1. the reaction SiClN(CH3)2* → N(CH3)2* + SiCl* on Si-terminated NbSi2(10-12): harmonic transition-state theory on optB88-vdW//rev-vdW-DF2 (remark: the same calculation in rev-vdW-DF2 missed its lab check on barriers) log10 of the rate constant of the forward reaction in s⁻¹ at 200 °C 9.3, log10 of the rate constant of the forward reaction in s⁻¹ at 300 °C 10.0, log10 of the rate constant of the forward reaction in s⁻¹ at 400 °C 10.6, log10(k_rev/s⁻¹) at 300 °C, per site at unit coverages 6.9